Calculated properties

Crystal, Space group, System, Functional, Remark, Mean outward displacement of first-shell atoms from the defect site [Å], Maximum host-atom displacement Δr_max [Å]
Si2CGe, P3m1, "neutral Ge vacancy (site 3 of 3), 36-atom cell", DFT (PBE), -, -0.553, 1.660
ordered Cd₀.₅Hg₀.₅Te, "P3m1, trigonal", "neutral tellurium vacancy defect (next to 1 Cd and 3 Hg), supercell size: 36 atoms", r2SCAN meta-GGA, -, -0.396, 0.857
MgSnAs2, R3m, "neutral As vacancy (next to 3 Mg and 1 Sn), 28-atom cell", DFT (PBE), -, 0.050, 0.432
AlGa₂Sb₃, "P3m1, trigonal", "neutral antimony vacancy defect (next to 4 Ga), supercell size: 24 atoms", DFT (PBEsol), -, -0.286, 0.923
rhombohedral BFO, -, "neutral iron vacancy defect, supercell size: 30 atoms", DFT (PBE), -, 0.239, 0.288
ordered W₀.₂₅Mo₀.₇₅N, "P3̄m1, trigonal", "neutral nitrogen vacancy defect (next to 3 Mo and 3 W), supercell size: 32 atoms", DFT (PBEsol), -, -0.013, 0.070
sylvanite (AgAuTe₄), -, "neutral tellurium vacancy defect (4-fold site), supercell size: 24 atoms", DFT (PBEsol), -, 0.089, 0.313
wurtzite AlN, P63mc, "neutral Al vacancy, 36-atom cell", DFT (PBEsol), -, 0.188, 0.211
SnSi₂Ge₃, "I4̄m2, tetragonal", "neutral tin antisite on the germanium site (next to 2 Si and 2 Sn), supercell size: 30 atoms", DFT (PBEsol), -, 0.130, 0.133
Sr2PtAgAs2, P-6m2, "neutral Ag-on-As antisite (next to 3 Ag), 24-atom cell", DFT (PBEsol), -, 0.138, 0.138
SnPbO₂, "P4/nmm, tetragonal", "neutral tin antisite on the lead site, supercell size: 32 atoms", PBE+D3(BJ), -, -0.060, 0.060
ordered In₀.₅Ga₀.₅N, "P3m1, trigonal", "neutral indium vacancy defect (site 1 of 2), +2.4% biaxial strain in the (0001) plane of the ordered structure, 32-atom supercell", DFT (PBEsol), -, 0.150, 0.201
ordered In₀.₅Al₁.₅O₃, "R3, rhombohedral", "neutral indium vacancy defect, supercell size: 40 atoms", DFT (PBEsol), -, 0.082, 0.243
WGe2, I4/mmm, "neutral W-on-Ge antisite, 27-atom cell", DFT (PBEsol), -, -0.022, 0.085
In₄ZnCdO₈, "F4̄3m, cubic", "neutral oxygen vacancy defect (next to 3 In and 1 Zn), supercell size: 28 atoms", DFT (PBE), -, 0.094, 0.502
B₂TaNbO₈, "I4̄m2, tetragonal", "neutral tantalum antisite on the niobium site, supercell size: 48 atoms", DFT (PBE), -, 0.000, 0.002
ordered GaTe₀.₁₂₅Se₀.₈₇₅, "P3m1, trigonal", "neutral gallium vacancy defect (site 1 of 8), supercell size: 48 atoms", PBE+D3(BJ), -, -0.608, 1.198
MoW2N3, R32, "neutral Mo vacancy, 24-atom cell", r2SCAN meta-GGA, -, 0.034, 0.065
tricobalt tetroxide, "Fd3̄m, cubic", "neutral cobalt vacancy defect (4-fold site), supercell size: 28 atoms", DFT (PBEsol), not the ground state, 0.075, 0.076
Sn₄Ni₇, "P6̄m2, hexagonal", "neutral nickel antisite on the tin site (11-fold site), supercell size: 33 atoms", DFT (PBE), -, -0.093, 0.134
Al₁₀MoNb, "R3̄, rhombohedral", "neutral molybdenum antisite on the niobium site, supercell size: 48 atoms", DFT (PBE), -, -0.018, 0.023
NiFeB₂, "C2/m, monoclinic", "neutral iron antisite on the nickel site, supercell size: 24 atoms", DFT (PBEsol), -, -0.025, 0.059
CoNiSi₄, "R3̄m, rhombohedral", "neutral cobalt vacancy defect, supercell size: 24 atoms", DFT (PBE), -, -0.050, 0.141
In2AlAs3, I-4m2, "neutral As-on-Al antisite, 30-atom cell", r2SCAN meta-GGA, -, 0.136, 0.137
ordered Cd₀.₅Zn₀.₅Se, "Pmc2₁, orthorhombic", "neutral cadmium vacancy defect, supercell size: 32 atoms", DFT (PBE), -, -0.154, 0.207
Sb₂SeTe₂, "R3m, rhombohedral", "neutral antimony antisite on the tellurium site (3-fold site), supercell size: 35 atoms", PBE+D3(BJ), -, -0.144, 0.161
Mo₃TaS₆Te₂, "P6̄m2, hexagonal", "neutral tantalum antisite on the molybdenum site (next to 6 Te), supercell size: 36 atoms", PBE+D3(BJ), -, 0.056, 0.056
alpha-Ti, P63/mmc, "neutral Ti vacancy, 36-atom cell", r2SCAN meta-GGA, -, -0.016, 0.044
Cu2O, Pn-3m, "neutral Cu vacancy, 24-atom cell", DFT (PBEsol), -, -0.157, 0.157
ordered Ge₀.₃Si₀.₇, "Cm, monoclinic", "neutral silicon vacancy defect (site 2 of 7), supercell size: 30 atoms", DFT (PBEsol), -, -0.332, 0.609
Si7C, P-43m, "neutral C-on-Si antisite (next to 1 C), 32-atom cell", DFT (PBE), -, -0.322, 0.322
W₃NbS₈, "P6̄m2, hexagonal", "neutral sulfur vacancy defect (site 3 of 4), supercell size: 36 atoms", PBE+D3(BJ), -, -0.024, 0.032